Calculated properties

When Ni₄GaSi (Pmc2₁) is calculated with r2SCAN, the width of hyperbolic range is 0.00 eV and the mean interband ε2 from 800 to 2500 nm is 52.
We ran r2SCAN on Ba₂PdZn₄Ge₃ (P-4m2) and found that its volume is 21 Å³ per atom.